First-principles data

| crystal | symmetry | system | method | remark | result | measured |
|---|---|---|---|---|---|---|
| In8Mg3S16Zn | P2/m | - | an optimally tuned hybrid (PBE-based) | - | tuned short-range exact-exchange mixing parameter 30.3 %; WF spread Ω for the orbital used to tune the hybrid 1.96 Å² | - |
| CoRhTeZn | P-4m2 | - | r²SCAN | - | B0 36 GPa | - |
| FeNNi7 | P1 | - | r²SCAN | the magnetic order is undecided | maximum atomic magnetic moment μ_max 3.20 μ_B; saturation magnetic polarisation Js 0.00 T; magnitude of the spin polarization at the Fermi level 0.00 %; energy change from FM to the most stable non-FM ordering -1 meV per magnetic atom | - |
| I10La6Te | P-1 | - | r²SCAN+rVV10 | - | theoretical density 5.26 g cm⁻³; formation energy with respect to competing phases 37 meV/atom; atomisation energy per atom 4.11 eV atom⁻¹ | - |
| H2NaO4P | P2_1/c | - | r²SCAN | - | theoretical density 2.40 g cm⁻³; formation energy with respect to competing phases -8 meV/atom; atomisation energy per atom 4.48 eV atom⁻¹ | density 2.36 g/cm³ |
| Ge6Ta5 | P-1 | spin-restricted | r²SCAN | - | formation energy per atom -0.1 eV atom⁻¹ | - |
| N2V3 | R-3c | - | r²SCAN | - | formation energy per atom -1.2 eV atom⁻¹ | - |
| VMoO3 | R-3 | - | r²SCAN+U | - | net magnetization 0.0 Bohr magnetons per atom | - |
| GaGe2Ni2Zn | R3m | - | PBEsol | - | B0 124 GPa | - |
| CdHf2N2Sc | P6_3/mmc | - | r²SCAN | - | B0 157 GPa | - |
| As2Ba3HgNa2S2 | P-3m1 | - | r²SCAN | - | theoretical density 4.59 g cm⁻³; formation energy with respect to competing phases 27 meV/atom; atomisation energy per atom 3.43 eV atom⁻¹ | - |
| AgO4V | C2/c | - | r²SCAN+U | - | formation energy per atom -1.4 eV atom⁻¹ | - |